Calculated properties

Sr₂HfRuO₆ in I4/m, +2.4% uniaxial deformation along [100], cell otherwise fixed
functional: SevenNet-l3i5 (machine-learned potential)
energy relative to the unstrained structure: 5.479 meV atom⁻¹
uniaxial stress (tension positive): 5.473 GPa

Sb₄Se₃Te₃ in Pmn2₁, (010) plane strained biaxially by -0.5%
functional: PBE+D3(BJ)
unit-cell edge length a: 4.093 Å
lattice parameter b: 12.16 Å
unit-cell parameter c: 11.52 Å
crystallographic density D_x: 6.406 g/cm3
average nearest-neighbour interatomic distance: 2.787 Å
minimum distance from Sb to its nearest neighbors: 2.646 Å

Ga3AlP3As in Cm, -1.5% biaxial strain in the (001) plane
functional: PBE
electron effective mass m*: 0.14 m_0

KYCr₂O₆ in P4/mmm
functional: PBE
total density of states (TDOS) at E_F: 0.356 states/eV per atom
spin polarization near the Fermi level: 100 %
largest local magnetic moment (spin contribution): 1.570 Bohr magnetons

MgCd3Zn4O8 in Cm
functional: HSE06
calculated E_g^dir: 2.041 eV

magnesium zirconium trioxide in Cm, (001) plane strained biaxially by -3.6%
functional: rigid-ion Morse (force field)
V/N: 12 Å³ per atom

scandium sesquioxide in P3̄m1
functional: PBE
lowest zone-center optical phonon frequency (negative if imaginary): 176.2 cm^-1

Li2O in Fm-3m, at 4.5 GPa
functional: PBEsol
hole conductivity effective mass (directional harmonic mean): 1.295 m_0

TiMoGe4 in P2/c, on the lattice of TiMoSi4
functional: PBEsol
DOS near E_F (about ±0.4 eV): 0.429 states/eV per atom

FeCoNi in P3m1, under biaxial strain of +1.5% in the (0001) plane, other dimensions fixed
functional: LDA
DOS near E_F (about ±0.2 eV): 1.304 states/eV per atom
average Fermi velocity: 2.312 10⁵ m/s
spin polarization near the Fermi level: -71.82 %
largest local magnetic moment (spin contribution): 2.527 Bohr magnetons

magnesium diiodide in R3̄m
functional: PBE+D3(BJ)
bulk modulus: 18 GPa

In₂GaAlO₆ in P6̄m2, under biaxial strain of -4.5% in the (0001) plane, other dimensions fixed
functional: PBE
calculated E_g^dir: 2.639 eV

CsAgO in I4/mmm
functional: PBEsol
hole conductivity effective mass (directional harmonic mean): 2.261 m_0

Cs₂AgYF₆ in Fm3̄m
functional: LDA
calculated band gap E_g: 3.0 eV

Sn3Ge5C2 in Imm2, -3% biaxial strain in the (001) plane
functional: revPBE+D3(BJ)
remark: doubtful: the k-mesh, or the interpolation on it, may be too coarse
DOS near E_F (about ±0.2 eV): 0.183 states/eV per atom

TaW₆ in I4/mmm, (001) plane strained biaxially by +1.5%
functional: r2SCAN
DOS near E_F (about ±0.2 eV): 0.333 states/eV per atom

HgSiN₂ in P3m1, (112̄0) plane strained biaxially by +2.4%
functional: r2SCAN
remark: doubtful
DOS near E_F (about ±0.2 eV): 0.103 states/eV per atom

CaHfO₂F₂ in R3m, -2.4% [112̄0] uniaxial strain
functional: PET-OMAD-S (machine-learned potential)
energy relative to the unstrained structure: 3.370 meV atom⁻¹
uniaxial stress (tension positive): -3.750 GPa

hexagonal cadmium(II) telluride
functional: PBE+D3
bulk modulus: 38 GPa
observed: CdTe (zincblende, F-43m): bulk modulus 42.4 GPa

CdZn3S2Se2 in P3m1, -3.6% biaxial strain in the (0001) plane
functional: LDA
remark: doubtful: the gap is so narrow that the bands may be inverted
hole conductivity effective mass (directional harmonic mean): 0.215 m_0

Ge₇Si₃ in R3m, +1.5% [0001] uniaxial strain
functional: PET-OMat-S (machine-learned potential)
energy relative to the unstrained structure: 2.150 meV atom⁻¹
uniaxial stress (tension positive): 2.013 GPa

PdGeO₂ in R3̄m, (0001) plane strained biaxially by +1.2%
functional: PBEsol
V/N: 12 Å³ per atom

iron(III) oxychloride in P2/c, -0.5% [100] uniaxial strain
functional: LDA+U
net magnetic moment μ: 0.0 μB per atom

cadmium selenate in Cmcm, +2.25% [100] uniaxial strain
functional: PBE
hole conductivity effective mass (directional harmonic mean): 1.792 m_0
energy relative to the unstrained structure: 1.914 meV atom⁻¹
uniaxial stress (tension positive): 1.816 GPa